Calculated properties

With r2SCAN, we obtain for BaCuPd2F8 (P-1) a volume of 14.9 Å³ per atom.

Calculations on La6Ge2NS (P21/c) with r2SCAN+rVV10 yield a volume of 27.7 Å³ per atom.

Calculations on Sc2Pt4InGe (Amm2) with r2SCAN yield a volume of 17.6 Å³ per atom.

Calculations on Ra2CdRuO6 (Fm-3m) with r2SCAN yield a volume of 14.8 Å³ per atom.